Computed values

1. ZrPd3B (Pm-3m): HSE06 DOS within ~0.2 eV of E_F 0.626 states/eV per atom, C11 281.1 GPa, C12 135.3 GPa, C44 -5.67 GPa
2. MnFe2Si (Fm-3m): r2SCAN+SOC DOS within ~0.2 eV of E_F 0.914 states/eV per atom, largest local magnetic moment (spin contribution) 2.885 μB, maximum absolute local orbital moment 0.021 μB
3. LaY2In (P4/mmm): vdW-DF DOS within ~0.2 eV of E_F 1.102 states/eV per atom, mean Fermi velocity ⟨v_F⟩ 2.714 10⁵ m/s
4. ZrTe2S (P21/m), on the lattice of TiTe2S: vdW-DF-cx DOS within ~0.2 eV of E_F 0.203 states/eV per atom
5. Nb2IrPt5 (I4/mmm): HSE12s DOS within ~0.2 eV of E_F 0.737 states/eV per atom
6. orthorhombic VIr: HSEsol DOS within ~0.2 eV of E_F 0.153 states/eV per atom, mean Fermi velocity ⟨v_F⟩ 5.399 10⁵ m/s
7. LuSi (Cmcm): optB88-vdW DOS within ~0.2 eV of E_F 0.455 states/eV per atom
8. LaZn2Al2 (I4/mmm): r2SCAN DOS within ~0.2 eV of E_F 0.286 states/eV per atom, orientationally averaged unscreened plasma frequency 4.848 eV, unscreened plasma energy in the basal plane 5.246 eV, ħω_p,c 3.932 eV, (ρλ)_avg over directions 16.95 10⁻¹⁶ Ω m², in-plane ρ_0 × λ (⊥ c) 15.27 10⁻¹⁶ Ω m²